{"formula": "gaseous RuCpI(CO)2", "xc": "PBE0-D3(BJ)", "shortest Ru-C bond in the coordination sphere of the central atom [Å]": 1.871, "longest Ru–C coordination distance at the Ru center [Å]": 2.261, "interatomic distance between the central ruthenium atom and the iodine atom of the ligand [Å]": 2.690, "intrinsic atomic orbital charge on the central Ru [e]": 0.59, "atoms-in-molecules (AIM) charge of the central Ru atom [e]": 0.74}
{"formula": "CF3CH2⁻ + O dissociation channel of isolated OCH2CF3⁻", "case": "parent molecule: 2,2,2-trifluoroethoxyl radical", "xc": "ωB97M-V//ωB97X-D3(BJ)", "remark": "not checked against measurements", "reaction energy for dissociation at 0 K [eV]": 4.92}
{"formula": "NEtMe2 adsorbed on hydroxylated α-Al2O3(0001), with 15.3 bridging OH per nm²", "case": "0.73 intact molecules per nm²", "xc": "ωB97M-V//r²SCAN+rVV10", "remark": "not checked against measurements", "ΔE_ads (negative means binding) [eV]": -0.77}
{"formula": "gaseous Rh(OH)2", "case": "name: dihydroxorhodium", "xc": "ωB97X-D3(BJ)", "zero-point vibrational energy (ZPVE) [eV]": 0.670, "lowest harmonic frequency [cm-1]": 128, "max. harmonic vib. freq. [cm-1]": 3915}
{"formula": "an O vacancy near the interface of amorphous SiO2 on amorphous InGaZnO4", "case": "1.3 Å into the amorphous InGaZnO4 from interface 1, total charge +1, reaction: H in the O vacancy → the vacancy + H on a nearby anion", "xc": "r²SCAN + harmonic transition-state theory", "remark": "one path at one site in one model; the products have a lower arrangement; only H's modes are counted; no tunnelling; not checked against measurements", "reverse H/D kinetic isotope effect at 125 °C": 4.5, "reverse H/D kinetic isotope effect at 400 °C": 2.5}
{"formula": "Al3Sc", "sg": "Pm-3m", "case": "He trapped at a vacancy of Sc, He next to 12 Al, including the vacancy's formation, He taken from He gas, removed Sc referred to the pure element", "xc": "r²SCAN+rVV10 on rescaled r²SCAN geometries", "remark": "not checked against measurements", "energy of solution ΔE_sol (ZPE not included) [eV]": 3.29, "impurity solution energy after r2SCAN zero-point correction [eV]": 3.36}
{"formula": "amorphous HfO2 with 6.7 OH/nm²", "case": "reaction O-H* + Ru(EtCp)2 → O-Ru(EtCp)* + EtCpH (Ru(EtCp)2 = bis(ethylcyclopentadienyl)ruthenium) at a full inhibitor layer of 3-hexyne (bound by hexyne + H* → C6H11*; 2.5 per nm²), 1.19 nm² periodic slab, gas held at 10 Pa", "xc": "transition-state theory on ωB97M-V//r²SCAN+rVV10", "remark": "not checked against measurements; from a constrained structure, not a true saddle; one patch of a glass that a learned potential made; with estimated vibrations", "Arrhenius activation energy Ea with the adsorbed state as initial state, T = 250 °C [eV]": 2.80, "log10 k_fwd (k_fwd in s⁻¹, adsorbed reactant) at 250 °C": -14.5, "log10 of the probability of reaction per gas-surface collision at 250 °C": -25.2}
{"formula": "amorphous Ga2O3", "case": "O atom (bonded to 3 Ga at 1.85 to 1.98 Å), defect-free, quenched sample 2", "xc": "HSE06 on r²SCAN geometries", "remark": "such values missed their lab check; a learned potential made the glass", "nuclear quadrupole coupling constant C_Q of ¹⁷O [MHz]": 4.02}
{"formula": "the reaction CH3CH(CH3)CH3* → CH3CH(CH2)CH3* + H* on Al-terminated Al3Ta(110)", "xc": "optB88-vdW//rev-vdW-DF2", "remark": "the same calculation in rev-vdW-DF2 missed its lab check", "ETS − EIS, with the adsorbed reactant as initial state [eV]": 1.71, "ETS relative to the gas-phase reactant [eV]": 1.27}
{"formula": "amorphous SiO2 with 1.4 free OH per nm²", "case": "etch step (*O)3SiF + HF(g) + H2O(g) → (*O)2SiF2 + *OH + H2O(g) (HF breaking the Si-O back bond, with H2O as the proton's relay), at the Si that starts bonded to F at 1.58, O at 1.62, O at 1.64 and O at 1.66 Å, whose 1.66 Å bond breaks, 1.45 nm² cell", "xc": "HSE06-D3(BJ)//r²SCAN+rVV10", "remark": "r2SCAN+rVV10 missed its lab check on barriers; one patch of a glass that a learned potential made; one site of one small amorphous model; other bonds change too; the surface is metastable, as it has a lower form", "overall activation barrier including desorption (largest uphill energy difference from any state to a later one) [eV]": 0.48}
{"formula": "rutile TiO2", "sg": "P42/mnm", "case": "B on Ti's site", "xc": "DFT (r2SCAN)", "Bader charge of the B atom in charge state +3 [e]": 2.43, "Bader charge of the B atom in charge state -1 [e]": 2.43}
{"formula": "zinc-blende boron monophosphide", "sg": "F-43m, No. 216", "case": "vacancy on P's site, charge state +1, free-carrier scattering neglected, defect concentration 1 × 10²⁰ cm⁻³", "xc": "HSE06 (partly with r²SCAN force constants) + T-matrix and Boltzmann transport", "remark": "the same calculation in r2SCAN missed its lab check on dopants that give free carriers; from a small supercell, whose images affect the defect strongly; a lower structure may have been missed; this charge state may not be the stable one", "200 K lattice thermal conductivity [W/mK]": 236, "400 K lattice thermal conductivity [W/mK]": 118, "600 K lattice thermal conductivity [W/mK]": 87.4}
{"formula": "In2O3 with an amorphous structure", "case": "O atom (bonded to 4 In at 2.07 to 2.26 Å), quenched sample no. 4, free of defects", "xc": "DFT (r2SCAN)", "remark": "such values missed their lab check; a learned potential made the glass", "nuclear quadrupole coupling constant C_Q of ¹⁷O [MHz]": -1.85, "quadrupolar asymmetry": 0.47}
{"formula": "amorphous Si3N4 with surface densities of 4.3 NH2 and 4.3 NH per nm²", "case": "reaction N-H* + Ru(EtCp)2 → N-Ru(EtCp)* + EtCpH (Ru(EtCp)2 = bis(ethylcyclopentadienyl)ruthenium) at a full inhibitor layer of acetylacetone (enol) (bound by Hacac + NH2* → C5H7O2* + NH3; 3.4 per nm²), 1.16 nm² periodic slab, gas held at 10 Pa", "xc": "transition-state theory on r²SCAN+rVV10", "remark": "not checked against measurements; from a constrained structure, not a true saddle; its edge-sharing tetrahedra may be unusually reactive; one patch of a glass that a learned potential made; the slab has a lower form; with estimated vibrations", "Arrhenius activation energy Ea with the adsorbed state as initial state, T = 250 °C [eV]": 6.34, "log10(ν / s⁻¹) of the reaction out of the adsorbed state at 250 °C": 12.9, "log10 k_fwd (k_fwd in s⁻¹, adsorbed reactant) at 250 °C": -48.1, "log10 of the probability of reaction per gas-surface collision at 250 °C": -60.1}
{"formula": "one B atom on free-standing pristine hexagonal bilayer SiO2", "case": "where it lands", "xc": "r²SCAN+rVV10", "remark": "within the noise", "harmonic frequency of the adsorbate's 3rd highest mode (substrate held fixed) [cm-1]": 96}
{"formula": "the first intermediate in the aqueous cleavage of the Ge-O bond of GeH(GeH3)2-OH (a cluster model of germanium) by HF2⁻", "case": "3 further explicit waters, etchant at 1 mol/L, associative path; at this point: adduct", "xc": "B3LYP-D4/C-PCM", "interatomic distance r(Ge-O) for the bond to the departing group [Å]": 2.007, "new Ge–F bond length [Å]": 2.185, "angle between the newly formed bond and the leaving-group bond [°]": 174}